CsCoScSe3 (cesium cobalt scandium selenide) (space group Cmcm)
functional: r²SCAN+rVV10
shortest Co–Se bond length: 2.38 Å
shortest Sc–Se bond length: 2.72 Å
shortest Cs–Se bond length: 3.58 Å

SrRuN3 (strontium ruthenium nitride) (space group P2/m)
functional: r2SCAN
smallest nitrogen–nitrogen separation d_min: 1.20 Å
shortest Ru–N bond length: 1.85 Å
shortest Sr–N bond length: 2.69 Å